A Zr-for-Ti substitution (ZrTi) in trigonal CNTiW (P3m1, #156) (25% Zr-doped) was studied in DFT (PBEsol), where its DOS near E$_F$ (about ±0.4 eV) equals 0.469 states/eV per atom, its maximum spin magnetic moment on a single atom equals 0.012 Bohr magnetons and its spin polarization near the Fermi level equals -0.85 %. Within PBE+D3(BJ), tetragonal ordered Zn$_{0.5}$Cd$_{0.5}$SiBi$_2$ (I$\bar{4}$, #82) is found to have a DOS near E$_F$ (about ±0.4 eV) of 0.116 states/eV per atom.